First-principles data

[PBE perturbation theory with r²SCAN-D4 force constants] 2-CH₃-substituted Zn-based ZIF with F at ring positions 4 and 5: static dielectric constant (k value) = 2.14
[PBE perturbation theory for the electronic part and Born charges, with r²SCAN-D4 force constants] SiO₂ of TON topology incorporating 9 CF₂ bridging units: static dielectric constant (k value) = 3.82
[PBE perturbation theory for the electronic part and Born charges, with r²SCAN-D4 force constants] zeolitic SiGeO₄ (IZA code LAU) with NH at 4 bridging sites: static dielectric constant (k value) = 4.01
[PBE perturbation theory for the electronic part and Born charges, with r²SCAN-D4 force constants] ATO-type SiO2 with 6 CH2 bridges: static dielectric constant (k value) = 3.72
[PBE-D4] Be ZIF with F at position 2 and H at 4 and 5: static dielectric constant (k value) = 2.06, ρ_calc = 0.966 g/cm^3, largest included sphere Di = 10.1 Å